Computed values

Within HSE06, Cs2AgCuCl4 (Fddd) is found to have a calculated smallest valence-to-conduction band separation at the same k-point of 3.70 eV and a calculated E_g^SOC of 3.62 eV. Within r²SCAN, TiFe5 (Cmmm) is found to have an EFG tensor eigenvalue V_zz for Ti of 0.40 ×10²¹ V/m², an EFG asymmetry (Ti) of 0.18, a magnitude of C_Q(Ti) of 2.38 MHz and a position of the highest-frequency peak in the titanium NQR spectrum of 0.509 MHz.